Relaxed structures from a DFT study of F on O's site next to Si on Zr's site in ZrO2 (P21/c); on the O site with 4 Zr at a mean 2.21 Å

They can include metastable forms, forms that only their symmetry keeps from distorting, and reference structures, such as a clean host or a free molecule. Many lattices were held, and may come from another functional. Learned potentials proposed many of the starting structures, and made any amorphous part.

A supercell with the defect (1 F, 95 O, 1 Si and 47 Zr atoms, net moment 1 μB), relaxed in HSE06:
144
Lattice="-4.2917 -10.4497 -5.2508 4.2917 -10.4497 5.2508 -11.1685 5.2249 5.2802" pbc="T T T"
Zr -3.384 -10.221 -3.713
O -4.952 -9.097 -2.739
O -4.503 -11.787 -2.473
O -4.476 -6.552 -2.508
O -2.62 -14.781 -1.829
O -7.768 -9.544 -1.825
O -2.625 -9.55 -1.821
O -2.621 -4.334 -1.827
Zr -6.069 -10.678 -1.503
Zr -6.062 -5.441 -1.517
Zr -3.82 -13.285 -1.09
Zr -8.97 -8.053 -1.084
Zr -3.836 -8.065 -1.089
O -2.099 -17.404 -0.79
O -7.27 -12.16 -0.766
O -2.105 -12.168 -0.79
O -2.117 -6.952 -0.786
O -7.263 -6.924 -0.767
O -12.39 -6.92 -0.741
O -0.211 -19.642 -0.125
O -5.381 -14.409 -0.111
O -0.217 -14.413 -0.14
O -10.546 -9.168 -0.112
O -5.388 -9.182 -0.114
O -0.239 -9.169 -0.117
O -10.528 -3.961 -0.094
O -5.375 -3.952 -0.113
O -0.217 -3.951 -0.148
O -4.939 -11.725 0.149
O -4.923 -6.495 0.11
O -10.062 -6.492 0.152
O -3.04 -13.965 0.796
O -8.209 -8.742 0.805
O -3.058 -8.736 0.795
O -13.358 -3.5 0.832
O -8.174 -3.54 0.805
O -3.045 -3.51 0.787
Zr -1.332 -18.07 1.101
Zr -6.514 -12.851 1.122
Zr -1.347 -12.831 1.111
Zr -11.637 -7.602 1.122
Zr -6.492 -7.616 1.114
Zr -1.349 -7.617 1.12
Zr -11.641 -2.39 1.134
Zr -6.48 -2.396 1.112
Zr -1.344 -2.393 1.115
Zr -4.238 -15.456 1.534
Zr 0.9 -15.468 1.544
Zr -9.392 -10.235 1.54
Zr 0.869 -10.196 1.52
Zr -4.236 -5.009 1.527
Zr 0.909 -4.996 1.521
Zr -4.245 0.22 1.539
Zr -4.256 -10.222 1.551
Zr -9.382 -5.002 1.558
O -2.526 -16.581 1.844
O -2.542 -11.352 1.843
O -2.525 -6.11 1.829
O -7.691 -0.888 1.828
O -7.699 -11.349 1.854
O -7.715 -6.172 1.915
O -12.841 -6.111 1.87
O -2.545 -0.91 1.857
O -5.801 -14.333 2.52
O -0.654 -14.327 2.502
O -10.979 -9.114 2.514
O -5.825 -9.101 2.505
O -0.666 -9.106 2.506
O -10.957 -3.886 2.535
O -5.81 -3.896 2.522
O -0.651 -3.879 2.501
O -5.807 1.346 2.516
O -5.348 -6.572 2.703
O -5.345 -17.012 2.765
O -10.512 -11.794 2.774
O -5.363 -11.794 2.778
O -0.207 -11.782 2.751
O -10.522 -6.575 2.773
O -0.203 -6.574 2.759
O -10.532 -1.331 2.786
O -5.379 -1.345 2.768
O -3.469 -14.775 3.423
O -8.596 -14.742 3.437
O 1.688 -9.561 3.38
O -3.475 -9.544 3.42
O -8.62 -4.316 3.443
O -3.475 -4.321 3.416
O -8.661 0.936 3.398
O -8.643 -9.527 3.461
Zr -6.913 -15.874 3.737
Zr -12.091 -10.692 3.749
Zr -1.792 -10.665 3.74
Zr -1.771 -5.456 3.741
Zr -6.858 -5.419 3.742
Zr -6.942 -0.202 3.738
Zr -6.908 -10.672 3.76
Zr -12.091 -5.436 3.759
Zr -12.108 -0.26 3.8
Zr -9.915 -8.08 4.111
Zr -9.808 -13.292 4.166
Zr -4.678 -13.289 4.172
Zr 0.485 -13.271 4.154
Zr 0.487 -8.076 4.152
Zr -4.719 -8.038 4.201
Zr -9.821 -2.833 4.172
Zr -4.675 -2.838 4.18
Zr -9.798 2.459 4.2
O -2.967 -12.168 4.48
O 2.196 -12.158 4.458
O -8.121 -12.148 4.504
O -2.933 -6.954 4.461
O -8.138 -1.683 4.48
O -8.181 -6.892 4.579
O -6.12 -9.309 5.1
O -1.073 -9.188 5.135
O -6.282 -3.9 5.143
O -5.673 -6.38 5.252
O -5.767 -11.788 5.418
O -10.944 -11.717 5.41
O -0.631 -11.726 5.39
O -10.957 -6.481 5.396
O -0.609 -6.497 5.388
O -10.96 -1.271 5.42
O -5.796 -1.25 5.393
O -10.952 3.95 5.458
O 1.26 -8.755 6.036
O -3.876 -8.732 6.058
O -9.139 -8.591 6.106
O -9.073 -3.507 6.063
O -3.924 -3.527 6.054
O -9.06 1.734 6.077
Si -7.964 -7.407 6.162
Zr -2.188 -7.605 6.36
Zr -7.347 -2.393 6.374
Zr -5.072 -10.227 6.741
Zr -5.147 -5.072 6.784
O -8.54 -11.304 7.106
O -8.553 -6.153 7.071
O -3.387 -6.125 7.108
O -8.558 -0.897 7.111
F -6.686 -9.186 7.834
O -6.68 -3.882 7.772
O -6.114 -6.469 8.175
Zr -7.737 -5.462 9.014
